DFT results

Task: estimate the r2SCAN result for CaPdGa2Ge in I4mm.
Answer: resistivity times mean free path, ρλ (along c) 19.17 10⁻¹⁶ Ω m²

Task: estimate the r2SCAN result for Zn$_2$Ga in P$\bar{3}$m1, #164.
Answer: resistivity times mean free path, ρλ (along c) 9.545 10⁻¹⁶ Ω m²

Q: What does r2SCAN give for MgAg$_5$ in P$\bar{6}$2m, #189?
A: The resistivity times mean free path, ρλ (along c) is 9.658 10⁻¹⁶ Ω m².

Q: What does r2SCAN give for Ca$_2$Ag$_3$ in P$\bar{3}$m1, #164?
A: The resistivity times mean free path, ρλ (along c) is 15.68 10⁻¹⁶ Ω m².

Task: estimate the BEEF-vdW result for Y$_2$HfAs$_3$ in P$\bar{3}$m1, #164.
Answer: resistivity times mean free path, ρλ (along c) 41.18 10⁻¹⁶ Ω m²

Task: estimate the r2SCAN result for Cu$_2$Al$_3$ in P$\bar{3}$m1, #164.
Answer: resistivity times mean free path, ρλ (along c) 15.41 10⁻¹⁶ Ω m²

Task: estimate the PBEsol result for Cu$_3$Te$_2$ in P$\bar{3}$m1, #164 (fixed Ag$_3$Te$_2$ cell).
Answer: resistivity times mean free path, ρλ (along c) 22.88 10⁻¹⁶ Ω m²

Q: What does PBEsol give for BaLa$_3$Pd in I4mm, #107?
A: The resistivity times mean free path, ρλ (along c) is 22.09 10⁻¹⁶ Ω m².

Q: What does PBEsol give for LaIrGe in I4$_1$md, #109?
A: The resistivity times mean free path, ρλ (along c) is 37.35 10⁻¹⁶ Ω m².

Task: estimate the r2SCAN result for IrSn$_2$ in I4/mcm, #140.
Answer: resistivity times mean free path, ρλ (along c) 23.47 10⁻¹⁶ Ω m²

Q: What does r2SCAN give for Zr$_2$Rh$_3$Si in R$\bar{3}$m, #166?
A: The resistivity times mean free path, ρλ (along c) is 7.546 10⁻¹⁶ Ω m².

Q: What does r2SCAN give for Lu3GeS2 in P-3m1 (on the lattice of Sc3GeS2)?
A: The resistivity times mean free path, ρλ (along c) is 24.83 10⁻¹⁶ Ω m².